{"formula": "diamond cubic Si", "sg": "Fd-3m", "case": "B on Si's site next to interstitial Li, in its lowest form at each charge", "xc": "DFT-r2SCAN", "relaxation volume in charge state 0 [Å^3]": -11.3, "slope of the defect formation energy versus biaxial strain in the (001) plane (tensile positive) for charge state 0 [meV/%]": 87, "strain derivative of the defect formation energy for uniaxial stress along [110] (tensile strain positive), charge state 0, minimum over defect orientations [meV/%]": 33, "rate of change of the formation energy with uniaxial-stress tensile strain along [110], q = 0, highest value over orientations [meV/%]": 48}